Simulation summary

Within r²SCAN, CrRh in C2/m is found to have an average Bader volume of Cr of 10.9 Å^3 and an average Bader volume of Rh of 16.3 Å^3. Y5Ge2Sb2 in Cmce was studied in r²SCAN+rVV10, where its wavelength of the reflectance dip equals 410 nm and its reflectance at the dip equals 37 %. Within r²SCAN+rVV10, LaYH2I4 in P-6m2 is found to have a valence-band separation E_v1 − E_v2 of 0.47 eV. the La-Cu-Ga-Al compound La2CuGaAl6 in P4mm was studied in r²SCAN, where its L* (CIELAB colour) equals 82, its a* value equals 0.00, its b* equals 3 and its CIELAB chroma C* equals 3. the calcium nickel gallium germanide CaNiGa3Ge in I4mm was studied in r²SCAN, where its free-carrier plasma energy without interband screening equals 4.37 eV, its minimum Drude plasma frequency over polarization directions equals 3.15 eV, its ħω of the lowest plasmon equals 14.57 eV, its plasmonic FOM (−Re ε/Im ε) at 633 nm equals 0.02, its solar energy absorption of an opaque layer equals 36 % and its luminous transmittance T_lum for a 10 nm thin film equals 15 %. Within r²SCAN, SrLaSn6 in P4/mmm is found to have a stiffness matrix element C11 of 81.4 GPa, a stiffness matrix element C12 of 38.7 GPa, a stiffness matrix element C13 of 37.8 GPa, a stiffness matrix element C33 of 78.3 GPa, a stiffness matrix element C44 of 32.3 GPa and a stiffness matrix element C66 of 35.8 GPa. Ti4CuZn5 in P4/mmm was studied in r²SCAN, where its 400–700 nm absorption cross section per volume of a sphere in water in the small-particle limit equals 15 μm²/μm³ and its 700–1350 nm absorption cross section per volume of a sphere in water in the small-particle limit equals 6.5 μm²/μm³. Within r²SCAN+rVV10, KBiHgSe3 in P21/m is found to have an average Bader volume of K of 21.6 Å^3, an average Bader volume of Bi of 23.8 Å^3, an average Bader volume of Hg of 24.2 Å^3 and an average Bader volume of Se of 36.0 Å^3. the cesium lanthanum bismuth telluride Cs3LaBi2Te6 in C2/m was studied in r²SCAN+rVV10, where its average partial charge on cesium by Bader partitioning equals 0.75 e, its average partial charge on lanthanum by Bader partitioning equals 1.76 e, its average partial charge on bismuth by Bader partitioning equals 0.91 e and its average partial charge on tellurium by Bader partitioning equals -0.97 e. Within r²SCAN, the barium nickel selenide BaNiSe2 in P4/nmm is found to have a shortest Ni–Se bond length of 2.41 angstrom and a shortest Ba–Se bond length of 3.27 angstrom. the Zr-Ti-Ru compound ZrTi5Ru4 in P4/mmm was studied in r²SCAN, where its average Bader volume of Zr equals 21.0 Å^3, its average Bader volume of Ti equals 10.4 Å^3 and its average Bader volume of Ru equals 20.4 Å^3. YMg15 in P-6m2 was studied in r²SCAN, where its average Bader volume of Y equals 23.5 Å^3 and its average Bader volume of Mg equals 21.6 Å^3. Ca3BCNBr2 in Pnma was studied in r²SCAN, where its average Bader volume of Ca equals 13.5 Å^3, its average Bader volume of B equals 5.2 Å^3, its average Bader volume of C equals 25.0 Å^3, its average Bader volume of N equals 22.1 Å^3 and its average Bader volume of Br equals 33.8 Å^3. Within r²SCAN, Ti6CuSe2 in P-62m is found to have a Ti 3d contribution to N(E_F) in states per eV per Ti atom of 0.69, a Cu 3d contribution to N(E_F) in states per eV per Cu atom of 0.27 and a Se 4p contribution to N(E_F) in states per eV per Se atom of 0.038. TaSbO4 in Pnna was studied in r²SCAN, where its stiffness matrix element C44 equals 53.9 GPa, its stiffness matrix element C55 equals 59.1 GPa and its stiffness matrix element C66 equals 23.4 GPa. Within r²SCAN, the Y-Zr-Ru compound YZr5Ru6 in Cmmm is found to have a formation enthalpy of -0.66 eV/atom.